DFT results

a single Ti adatom at a close-packed step of Rh(100) | transition-state theory on RPBE with PBEsol's prefactor (remark: the same calculation in r2SCAN+rVV10 missed its lab check on barriers) | hopping rate per path for step descent at 25 °C: 1.7e-08 s⁻¹ | hopping rate per path for step descent at 100 °C: 0.00019 s⁻¹ | hopping rate per path for step descent at 250 °C: 7.8 s⁻¹ | hopping rate per path for step descent at 400 °C: 2800 s⁻¹
single Ta adatom at a close-packed step on vicinal Nb(110) | transition-state theory on r2SCAN+rVV10 with PBEsol's prefactor (remark: this method missed its lab check on barriers; the slab's magnetism may be an artefact) | hopping rate per path for step descent at 25 °C: 3.1e-19 s⁻¹ | hopping rate per path for step descent at 100 °C: 4.7e-13 s⁻¹ | hopping rate per path for step descent at 250 °C: 5.2e-06 s⁻¹ | hopping rate per path for step descent at 400 °C: 0.042 s⁻¹
Mg/Al(111) (single adatom, B step, triangular microfacet) | transition-state theory on RPBE with r2SCAN+rVV10's prefactor (remark: the same calculation in r2SCAN+rVV10 missed its lab check on barriers; only a scale, as the barrier is under 3 kT) | hopping rate per path for step descent at 25 °C: 9.6e+10 s⁻¹ | hopping rate per path for step descent at 100 °C: 1.7e+11 s⁻¹ | hopping rate per path for step descent at 250 °C: 3.4e+11 s⁻¹ | hopping rate per path for step descent at 400 °C: 5e+11 s⁻¹
a single Ti adatom at an A step (with a square microfacet) of Ag(111) | transition-state theory on PBEsol with r2SCAN+rVV10's prefactor (remark: the same calculation in r2SCAN+rVV10 missed its lab check on barriers; the adatom is metastable, as it's lower once it enters or rearranges the surface) | hopping rate per path for step descent at 25 °C: 0.17 s⁻¹ | hopping rate per path for step descent at 100 °C: 72 s⁻¹ | hopping rate per path for step descent at 250 °C: 71000 s⁻¹ | hopping rate per path for step descent at 400 °C: 3.3e+06 s⁻¹